First-principles data

A Ga atom (bonded to 5 O; 2.51 Å from the defect) at an O vacancy holding one H (charge +1; as H on metal; the missing O was bonded to 3 Ga; nearest metals Ga at 1.6 Å, Ga at 2.7 Å, Ga at 3.2 Å, Ga at 3.4 Å and Zn at 3.4 Å) in amorphous ternary oxide containing gallium and zinc in a mole ratio of 2 to 1 was studied in DFT-r2SCAN (remark: such values missed their lab check; a learned potential made the glass), where its ⁷¹Ga quadrupole coupling constant (C_Q) equals 24.1 MHz and its electric field gradient asymmetry parameter equals 0.43.
Within HSE06 on r2SCAN geometries, a Ga atom (bonded to 4 O; 3.89 Å from the defect) at interstitial H (charge +1; as a hydroxyl; nearest metals Ga at 2.3 Å, Zn at 2.3 Å, Ga at 2.6 Å, Ga at 2.7 Å and Ga at 2.8 Å) in amorphous ternary oxide containing gallium and zinc in a mole ratio of 5 to 1 (remark: such values missed their lab check; a learned potential made the glass; includes a lasting rearrangement of the glass) is found to have a ⁷¹Ga quadrupole coupling constant (C_Q) of 16.4 MHz.
Within LAK on r2SCAN geometries, a Ga atom (bonded to 4 O; 3.22 Å from the defect) at an O vacancy holding one H (charge +1; as H on metal; the missing O was bonded to 1 In and 2 Ga; nearest metals Ga at 1.6 Å, In at 2.3 Å, Ga at 2.7 Å, Ga at 2.9 Å and Ga at 3.2 Å) in amorphous ternary oxide containing indium and gallium in a mole ratio of 1 to 5 (remark: such values missed their lab check; a learned potential made the glass; includes a lasting rearrangement of the glass; the sign means little, as η is near 1) is found to have a ⁷¹Ga quadrupole coupling constant (C_Q) of -17.5 MHz.
A Ga atom (bonded to 4 O; 3.52 Å from the defect) at an O vacancy holding one H (charge -1; as H on metal; the missing O was bonded to 3 Ga; nearest metals Ga at 1.7 Å, Ga at 1.7 Å, Ga at 1.7 Å, Ga at 3.5 Å and Ga at 3.7 Å) in amorphous phase of In-Ga-Zn-O with 1:4:1 cation stoichiometry was studied in LAK on r2SCAN geometries (remark: such values missed their lab check; a learned potential made the glass; metals trap two of the electrons, and in HSE06 such forms are almost never as stable as charge +1), where its ⁷¹Ga quadrupole coupling constant (C_Q) equals 20.7 MHz.
A Ga atom (neighbours O at 1.85, 1.87, 1.93 and 2.02 Å; H at 1.72 Å; nearest metal Ga at 2.89 Å; 1.72 Å from the defect) at interstitial H (charge -1; as H on metal; nearest metals Ga at 1.7 Å, In at 1.9 Å, Ga at 3.0 Å, Ga at 3.3 Å and In at 3.3 Å) in amorphous ternary oxide containing indium and gallium in a mole ratio of 1 to 2 was studied in DFT-r2SCAN (remark: such values missed their lab check; a learned potential made the glass; usually not the lowest form at this charge), where its ⁷¹Ga quadrupole coupling constant (C_Q) equals -11.4 MHz and its electric field gradient asymmetry parameter equals 0.11.
Within DFT-r2SCAN, a Ga atom (bonded to 4 O at 1.80 to 1.85 Å) in amorphous Ga$_{2}$O$_{3}$ (a-Ga$_{2}$O$_{3}$) (defect-free quenched configuration #5) (remark: such values missed their lab check; a learned potential made the glass; the sign means little, as η is near 1) is found to have a ⁷¹Ga quadrupole coupling constant (C_Q) of 13.2 MHz and an electric field gradient asymmetry parameter of 1.
A Ga atom (bonded to 4 O; 2.65 Å from the defect) at interstitial H (charge -1; as H on metal; nearest metals Ga at 1.7 Å, In at 1.8 Å, Ga at 2.7 Å, In at 3.1 Å and Ga at 3.3 Å) in amorphous ternary oxide containing indium and gallium in a mole ratio of 1 to 1 was studied in HSE06 on r2SCAN geometries (remark: such values missed their lab check; a learned potential made the glass; usually not the lowest form at this charge; includes a lasting rearrangement of the glass), where its ⁷¹Ga quadrupole coupling constant (C_Q) equals -20.0 MHz.
Within HSE06 on r2SCAN geometries, a Ga atom (bonded to 4 O; 3.42 Å from the defect) at interstitial H (charge +1; as a hydroxyl; nearest metals Ga at 2.4 Å, Zn at 2.4 Å, Ga at 2.7 Å, Ga at 2.7 Å and Zn at 2.9 Å) in amorphous ternary oxide containing gallium and zinc in a mole ratio of 1 to 1 (remark: such values missed their lab check; a learned potential made the glass; includes a lasting rearrangement of the glass) is found to have a ⁷¹Ga quadrupole coupling constant (C_Q) of 23.5 MHz.
Within LAK on r2SCAN geometries, a Ga atom (neighbours O at 1.84, 1.85 and 1.86 Å; H at 1.56 Å; nearest metal Ga at 3.13 Å; 1.56 Å from the defect) at an O vacancy holding two H (charge 0; as two H on metals; the missing O was bonded to 1 In and 2 Ga; nearest metals Ga at 2.0 Å, In at 2.1 Å, Ga at 2.5 Å, In at 3.0 Å and Ga at 3.4 Å) in amorphous phase of In-Ga-Zn-O with 2:3:1 cation stoichiometry (remark: such values missed their lab check; a learned potential made the glass) is found to have a ⁷¹Ga quadrupole coupling constant (C_Q) of 17.0 MHz and an electric field gradient asymmetry parameter of 0.87.